Within r²SCAN, a (100) film of Hf3Si (about 11 Å thick, with Ti for the outermost Hf) is found to have a density of states within about 0.2 eV of the Fermi level of 0.728 states/eV per atom, a spin polarisation near the Fermi level of 0.12 % and a largest spin moment on one atom of 1.246 μB.